DFT results

optB88-vdW//rev-vdW-DF2 run on CH₃NCNCH₃ adsorbed on Cl-precovered (5.4 nm⁻²) Si-terminated CoSi₂(111), supercell area of 1.12 nm² (remark: the same calculation in rev-vdW-DF2 missed its lab check on clean surfaces; the surface itself rearranges; the layer has a lower arrangement that the search missed) finished: chemisorption or physisorption energy (negative if bound) = -3.16 eV, E_ads − E_ads(clean surface), positive if weaker = -0.77 eV
DD-RSH-CAM run on hexagonal BN, Sc_B finished: PL band width W(300 K) for electron capture by the +1 state = 0.72 eV
DD-PBE0 on HSE06 geometries run on anatase TiO₂ (I4₁/amd, no. 141), Al_Ti, charge +1, spin 1, about Cs symmetry, nucleus: Ti with 6 O at 1.85 to 2.10 Å, 2.1 Å from the atom with the most spin (remark: a lower, rearranged state exists) finished: A_iso(⁴⁷Ti) = 1.56 MHz, ⁴⁷Ti anisotropic hyperfine coupling b (A∥ = a + 2b) = -0.10 MHz, ⁴⁷Ti quadrupolar coupling constant = 23.7 MHz, local spin population from Voronoi analysis = -0.024 electrons
r2SCAN+rVV10 run on CH₃ adsorbed on H-terminated Si(100)-(2×1) with one H per dimer atom, coverage 0.85 per nm², reacted: CH4 (with H from the surface, unbound) (remark: not checked against measurements; other products may be lower) finished: adsorption energy with surface reaction, referenced to the gas-phase molecule (exothermic negative) = -1.30 eV
rev-vdW-DF2//r2SCAN+rVV10 run on SiHMe3 adsorbed on Si0.5Ge0.5(100)-(2×1), with one Cl on each dimer atom, associative (non-dissociative) adsorption at 0.82 nm⁻² (remark: not checked against measurements; one random arrangement of the alloy) finished: E_slab+ads − E_slab − E_ads,free = -0.25 eV
GGA-PBEsol run on 4H-SiC, Coᵢ, at the global minimum of its migration energy profile (remark: not checked against measurements) finished: trace of the relaxation volume tensor for q = +1, E_F at the VBM = 7.3 Å³, charge-state +1 relaxation volume, Fermi level pinned to the conduction band edge = 7.5 Å³
r2SCAN + one-dimensional multiphonon theory with HSE06 coupling run on monoclinic HfO2 (P21/c), Pd on Hf's site, net spin 1 μB at charge -1 and 0 μB at charge -2, in a metastable form at charge -2 (remark: a lower electronic state was found; such values missed their lab check badly, and real capture can be far faster) finished: electron-capture cross section of the -1 charge state at room temperature, direct multiphonon process = 9.8e-20 cm²
PBE0-D3(BJ)//ωB97X-D3(BJ) run on gas-phase dissociative ionization e⁻ + SiHEt2 → SiEt2 + H⁺ + 2 e⁻ (remark: not checked against measurements) finished: thermochemical onset at 0 K = 16.52 eV